Calculated properties

PET-OMat-S+D3(BJ) (machine-learned potential) run on K2AgAuS2 in C2/m finished: lowest optical phonon at the zone centre (negative if imaginary) = 58.66 cm⁻¹